C₁₀H₄Br₂N₄S₄ (P2₁/c), under 1 GPa pressure
functional: r2SCAN+D3(BJ)
largest S–ligand distance in the first coordination shell: 1.727 angstrom
relative change in volume ΔV/V_0: -6.564 %

C10H8N2S2 (P21/c), at 1 GPa
functional: HSE06+D3
largest S–ligand distance in the first coordination shell: 1.736 angstrom
relative change in volume ΔV/V_0: -7.307 %

AgHgSI (Pmma), +1.6% biaxial strain in the (001) plane
functional: r²SCAN
largest S–ligand distance in the first coordination shell: 2.557 angstrom
perpendicular strain ε_⊥ along the (001) normal: -2.291 %

S (C2/c), under 8 GPa pressure
functional: HSE06+D3
largest S–ligand distance in the first coordination shell: 2.048 angstrom
relative change in volume ΔV/V_0: -31.69 %